Calculated properties

According to SevenNet-0 (machine-learned potential), Ru7Ni (Fm-3m) has a min. optical phonon freq. at Γ (imag. as negative) of -101.9 cm-1.
According to DFT-PBEsol, Li4Si2S5O (Cm) has a min. optical phonon freq. at Γ (imag. as negative) of 21.71 cm-1.
According to DFT-PBEsol, CrFe5Pd2 (I4/mmm) (remark: doubtful) has a min. optical phonon freq. at Γ (imag. as negative) of 121.9 cm-1.
According to MACE-MPA-0 (machine-learned potential), SnSi4O9 (C2) has a min. optical phonon freq. at Γ (imag. as negative) of 42.60 cm-1.
According to DFT-r2SCAN, Ta8Cr (I4/mmm) has a min. optical phonon freq. at Γ (imag. as negative) of 75.61 cm-1.
According to SevenNet-0 (machine-learned potential), Y2Hf2Ni3 (R-3m) has a min. optical phonon freq. at Γ (imag. as negative) of 76.94 cm-1.
At the DFT-PBEsol level, TiTaNiGa5 (P4/mmm) shows a min. optical phonon freq. at Γ (imag. as negative) of 57.91 cm-1.
According to MACE-MPA-0+D3(BJ) (machine-learned potential), InPTe (C2/m) has a min. optical phonon freq. at Γ (imag. as negative) of 45.14 cm-1.
At the SevenNet-l3i5 (machine-learned potential) level, TaPd7 (C2/m) shows a min. optical phonon freq. at Γ (imag. as negative) of 79.18 cm-1.
At the DFT-PBEsol level, InAl2As3 (Imm2) (-1% uniaxial strain along [001]) shows a min. optical phonon freq. at Γ (imag. as negative) of 64.97 cm-1.
According to PET-OMat-S (machine-learned potential), CoNi6AgAl8 (Cmmm) has a min. optical phonon freq. at Γ (imag. as negative) of 96.52 cm-1.
According to MACE-MPA-0 (machine-learned potential), RbGaBiH (P3m1) has a min. optical phonon freq. at Γ (imag. as negative) of 57.89 cm-1.
At the DFT-PBEsol level, BaSrHgPb (F-43m) shows a min. optical phonon freq. at Γ (imag. as negative) of 41.14 cm-1.
At the PET-OMat-S+D3(BJ) (machine-learned potential) level, ZrSn2S2Se4 (Cm) shows a min. optical phonon freq. at Γ (imag. as negative) of 36.25 cm-1.
According to PET-MAD-S 1.6 (machine-learned potential), Al7Bi3As2Sb2 (R3m) has a min. optical phonon freq. at Γ (imag. as negative) of 26.26 cm-1.
At the rVV10 level, CdPb2Br6 (R-3m) shows a min. optical phonon freq. at Γ (imag. as negative) of 16.35 cm-1.
At the DFT-PBEsol level, TaTi3O8 (R-3) shows a min. optical phonon freq. at Γ (imag. as negative) of -167.0 cm-1.
At the DFT (LDA) level, nickeline (nickel monoarsenide) ((10-10) plane strained biaxially by +3%, remaining dimensions unchanged) shows a min. optical phonon freq. at Γ (imag. as negative) of 92.41 cm-1.
According to SevenNet-0 (machine-learned potential), NbSn3S5Se3 (Cm) has a min. optical phonon freq. at Γ (imag. as negative) of 34.31 cm-1.
According to PET-OMat-S (machine-learned potential), Hf2GaSi2 (Immm) has a min. optical phonon freq. at Γ (imag. as negative) of 97.20 cm-1.
At the rVV10 level, C12H14Ru (P212121) (P = 1.5 GPa) shows a min. optical phonon freq. at Γ (imag. as negative) of 40.95 cm-1.
At the PET-MAD-S 1.6 (machine-learned potential) level, HfTi4N5 (I4/mmm) shows a min. optical phonon freq. at Γ (imag. as negative) of 98.00 cm-1.
At the r2SCAN+D3(BJ) level, C14H14N4O6 (P-1) (uniaxially strained by +1.5% along [100]) shows a min. optical phonon freq. at Γ (imag. as negative) of 46.30 cm-1.
According to MACE-MPA-0 (machine-learned potential), Ti2N2O (P-3m1) has a min. optical phonon freq. at Γ (imag. as negative) of -105.5 cm-1.